indium zinc oxide (amorphous, 2 In per 1 Zn), O atom (neighbours Zn at 2.05 Å (which has 4 O), In at 2.06 Å (4 O), In at 2.16 Å (6 O), In at 2.24 Å (5 O)), defect-free, quenched sample 1 | r²SCAN ΔSCF (remark: not checked against measurements; a learned potential made the glass) | core-level O 1s binding-energy shift (relative to its element's mean in the defect-free film): 0.31 eV
bare ruthenium(0001), reaction C5H7O2* + NH3 → Hacac + NH2* at a full inhibitor layer of acetylacetone (enol) (bound by Hacac → C5H7O2* + ½ H2; 2.5 per nm²), 1.57 nm² cell, gas at 10 Pa | transition-state theory on optB88-vdW//r²SCAN+rVV10 (remark: r2SCAN+rVV10 missed its lab check on layers' densities and losses; a higher saddle may lie on the way) | Arrhenius activation energy of the reaction from the adsorbed state (250 °C): 1.12 eV | log10 of the rate constant of the reaction from the adsorbed state in s⁻¹ (250 °C): 2.9 | log10 of the reverse rate constant in s⁻¹ (250 °C): 6.5 | log10 of the reaction probability per collision (250 °C): -9.4
amorphous InGaZnO4, O atom (bonded to 2 Ga and 1 Zn; to 1 In, 2 Ga and 1 Zn without the defect; 3.92 Å from the defect) at interstitial H (charge +1; as a hydroxyl; nearest metals Ga at 2.4 Å, Ga at 2.5 Å, Zn at 2.7 Å, Ga at 3.0 Å and Ga at 3.1 Å) | HSE06 on r²SCAN geometries (remark: such values missed their lab check; a learned potential made the glass) | quadrupole coupling C_Q of ¹⁷O: 4.84 MHz
Si [P6_3/mmc], extrinsic stacking fault (ESF) on (0001), repeated every 54 Å | HSE06 on r²SCAN geometries | computed band gap without the fault: 0.970 eV
4-layer stack of BN in Ab Bc Ca Ab stacking, sites lettered from the bottom, anions in capitals | DFT-LDA (remark: not checked against measurements) | lattice constant (fixed at the lone layer's): 2.489 Å | electrostatic potential step (vacuum above minus below): 446.1 mV | out-of-plane 2D polarization (positive upward): 3.950 pC/m
Ge, Au_Ge, net spin 1 μB at charge 0 and 0 μB at charge -1 | HSE06 + one-dimensional multiphonon theory (remark: the spin is unsure; from an extrapolated curve; other routes probably dominate; such values missed their lab check badly, and real capture can be far faster) | direct multiphonon capture cross-section at 300 K (electron capture at charge 0): 9.6e-22 cm² | direct multiphonon capture cross-section at 450 K (electron capture at charge 0): 3.6e-20 cm² | direct multiphonon capture coefficient at 300 K (electron capture at charge 0): 2.4e-14 cm³/s | activation energy of the capture cross-section near 300 K (electron capture at charge 0): 0.27 eV
Rh_3 on clean TiN(100), unreacted with the surface | RPBE (remark: the same calculation in r2SCAN+rVV10 missed its lab check) | energy of the heaped or upright form less the flat-lying form: 0.40 eV
amorphous In-Ga-Zn oxide (In:Ga:Zn = 5:1:6), In atom (bonded to 5 O at 2.09 to 2.18 Å), defect-free, quenched sample 1 | r²SCAN (remark: such values missed their lab check, which had only other elements; a learned potential made the glass) | quadrupole coupling C_Q of ¹¹⁵In: 120 MHz | field-gradient asymmetry η: 0.21
a shorted capacitor of tetragonal (P4mm) BaTiO3 (001) between SrO-ended SrRuO3(001) electrodes, 17 cation planes thick, ending in TiO2, cubic perovskite SrRuO3 strained to fit the film, abrupt single-domain model, with Zr in place of all the outermost cations at its top interface, polarized away from the top interface, at the interface that the polarization points toward | r²SCAN+rVV10 (remark: not checked against measurements) | areal density of contacts from the film's Ti to the electrode's Sr: 25.4 per nm² | shortest length of contacts from the film's Ti to the electrode's Sr: 3.40 Å | mean length of contacts from the film's Ti to the electrode's Sr: 3.40 Å | areal density of contacts from the film's Ba to the electrode's Sr: 6.4 per nm² | shortest length of contacts from the film's Ba to the electrode's Sr: 3.97 Å | mean length of contacts from the film's Ba to the electrode's Sr: 3.97 Å
metathesis reaction SiBr4 + SiH2Cl2 → SiBr3Cl + SiH2BrCl in the gas phase | ωB97X-D3(BJ) | Si-Br distance (reacting bond in the first reactant): 2.18 Å | Si-Br Mayer bond order (reacting bond in the first reactant): 1.26 | Hirshfeld charge on the Si in the first reactant: 0.25 e | Si-Cl distance (reacting bond in the second reactant): 2.04 Å | Si-Cl Mayer bond order (reacting bond in the second reactant): 1.18 | Hirshfeld charge on the Si in the second reactant: 0.35 e
reaction HfBr* → Hf* + Br* on Si-terminated HfSi(210) (axes b < c < a) | harmonic transition-state theory on RPBE//rev-vdW-DF2 | log10 of the forward rate constant in s⁻¹ (200 °C): 1.1 | log10 of the forward rate constant in s⁻¹ (300 °C): 3.1 | log10 of the forward rate constant in s⁻¹ (400 °C): 4.5 | log10 of the backward rate constant in s⁻¹ (300 °C, per site at unit coverages): 11.2
C2_ads → 2 C_ads on CoAl(110) (Al/Co-term.) | RPBE//rev-vdW-DF2 (remark: not checked against measurements; the program warned about an electronic state) | reaction energy (each species adsorbed separately): -0.10 eV